Ba2TaO3N (space group Immm) by hybrid DFT (HSE06) → atomic volume 16 Å3/atom
CaCo4As3 (space group P4/mmm) by DFT (r2SCAN) → atomic volume 15 Å3/atom
Au₂In₃Sb (space group I4̄2d, No. 122) by DFT (r2SCAN) → atomic volume 24 Å3/atom
Ge₆HfMn₆ (space group Immm, No. 71) by DFT (r2SCAN) → D_calc 8.53 g cm⁻³, energy above the convex hull of competing phases 26 meV/atom, atomization energy per atom 4.01 eV per atom, D(EF) 0.36 per eV per atom